Calculations on LaInN₂ (Pnma) with r²SCAN yield a bulk elastic modulus of 138 GPa.
With HSE06+D3, we obtain for CaCd2ZnTe4 (I-4) a theoretical minimum vertical gap between the valence and conduction bands of 2.24 eV, a theoretical band gap with SOC of 1.96 eV, a density of 5.13 g cm⁻³ and an energy above the lowest-energy combination of other phases of 139 meV/atom.
Calculations on CsAuTe(011) (Pmma) with r²SCAN yield an E_surf of 0.19 J/m^2.
Calculations on Hf2Sn (C2/m) with r²SCAN yield a formation energy from the elements of -0.36 eV atom⁻¹.